Task: estimate the RS-DDH result for NiO (R-3m) (+0.75% uniaxial strain along [1-100]).
Answer: total magnetic moment per atom 0.00 μB/atom

Q: What does optPBE-vdW give for Cu2CrBr6 (R3) (on the lattice of Cu2CrCl6)?
A: The total magnetic moment per atom is 0.22 μB/atom.

Q: What does DFT (r2SCAN) give for Ba1 Fe1 O6 Se1 (C2) (↑↓↑↓ spin order)?
A: The total magnetic moment per atom is 0.00 μB/atom.

Task: estimate the DFT (r2SCAN) result for Sr2Ag2MnO2Se2 (I4/mmm).
Answer: total magnetic moment per atom 0.53 μB/atom

Q: What does hybrid DFT (HSE06) give for Ag1 I4 Ni1 (C2) (shear strain of +1.5% between the [010] and [100] directions)?
A: The total magnetic moment per atom is 0.00 μB/atom.

Task: estimate the hybrid DFT (HSE06) result for Mn1 S4 Y2 (Fd3̄m).
Answer: total magnetic moment per atom 0.71 μB/atom

Q: What does GAM give for CaSrCrSnO6 (F-43m)?
A: The total magnetic moment per atom is 0.20 μB/atom.

Task: estimate the DFT (r2SCAN) result for Ni2CoCuIn2 (P3m1) (on the lattice of Ni2AgCuIn2).
Answer: total magnetic moment per atom 0.30 μB/atom

Task: estimate the mBEEF result for Mn4 Pb1 Se2 Te3 (I4̄m2).
Answer: total magnetic moment per atom 2.00 μB/atom

Q: What does r2SCAN+SOC give for CuAl₂O₄ (copper aluminate) (Fd3̄m) (ε_[001] = -1%, uniaxial)?
A: The total magnetic moment per atom is 0.14 μB/atom.

Task: estimate the PBEsol+SOC result for Fe5 Si3 U1 (P4/mmm) (remark: doubtful).
Answer: total magnetic moment per atom 0.31 μB/atom

Q: What does SCAN give for BiNiO₃ (bismuth nickelate) (Imma)?
A: The total magnetic moment per atom is 0.20 μB/atom.

Q: What does hybrid DFT (HSE06) give for Ag1 Ba2 Co1 N2 (Pmmm)?
A: The total magnetic moment per atom is 0.00 μB/atom.

Task: estimate the mBEEF result for Co2 Fe1 Pd2 (I4mm) (remark: doubtful: it relaxed to a cell whose proportions differ from the given one's by over 8%).
Answer: total magnetic moment per atom 1.49 μB/atom

Q: What does DFT (LDA) give for CrPt4 (P-1)?
A: The total magnetic moment per atom is 0.00 μB/atom.

Task: estimate the DFT-PBEsol result for Co1 Pd2 Ti1 (P4/mmm).
Answer: total magnetic moment per atom 0.19 μB/atom